r²SCAN+rVV10 run on bare TiN(100), tetrakis(dimethylamido)hafnium adsorbed on a full inhibitor layer of acetic acid (bound by AcOH → C2H3O2* + ½ H2; 5.6 per nm²), less one molecule per cell,, 1.78 nm² cell (remark: its electronic state is in doubt) finished: shortest adsorbate–surface H–Ti distance (H of the adsorbate, Ti of the surface) = 2.43 Å, height of the precursor's Hf relative to the undisturbed layer's topmost non-H atom = 1.5 Å, net Bader charge of the adsorbed molecule = 0.02 e